Calculated properties

Compound  Space group  System  Method  Remark  Surface energy [J/m^2]
ordered Rb0.5Na0.5F(110) surface  P4/mmm  thickness t = 10.6 Å  r²SCAN  -  0.01
AgCuAl2(11-20) surface  P-6m2  thickness t = 4.3 Å  EAM (force field)  -  1.32
Nb2TiC3(010) surface  Immm  thickness t = 8.9 Å  GGA-PBE  -  1.42
chalcostibite copper antimony disulfide(100) surface  Pnma  thickness t = 9.2 Å  PBE+U  doubtful: it includes the strain energy of another functional's geometry  0.30